DFT (r2SCAN) predicts that Ta3WMo4 [P4/mmm] has a partial DOS of Ta 5d states at EF per eV and Ta atom of 0.32, a partial DOS of W 5d states at EF per eV and W atom of 0.23 and a partial DOS of Mo 4d states at EF per eV and Mo atom of 0.50.
DFT (r2SCAN) predicts that Ni4Sb [I4/m] has a partial DOS of Ni 3d states at EF per eV and Ni atom of 0.82, a partial DOS of Sb 5s states at EF per eV and Sb atom of 0.070 and a partial DOS of Sb 5p states at EF per eV and Sb atom of 0.26.
DFT (r2SCAN) predicts that Sc2Mn3Si [C2] has a partial DOS of Sc 3d states at EF per eV and Sc atom of 0.74, a partial DOS of Mn 3d states at EF per eV and Mn atom of 0.71 and a partial DOS of Si 3p states at EF per eV and Si atom of 0.19.
DFT (r2SCAN) predicts that Y2B3C [Pmm2] has a partial DOS of Y 4d states at EF per eV and Y atom of 0.46, a partial DOS of B 2p states at EF per eV and B atom of 0.080 and a partial DOS of C 2p states at EF per eV and C atom of 0.055.